1. hexagonal Hg2NI in P6_3/mmc: DD-RSH-CAM calculated band gap E_g 1.93 eV
2. tetragonal Hf2FePtSb2 in I-42d: PBEsol+U calculated band gap E_g 1.16 eV
3. Ga5P4Sb in Cm, (010) surface, 7.9 Å film: hybrid DFT (HSE06) calculated band gap E_g 1.72 eV
4. orthorhombic Nb6Mo5Pt(001) surface in Immm, film thickness 6.8 Å: HSE12 calculated band gap E_g 0.00 eV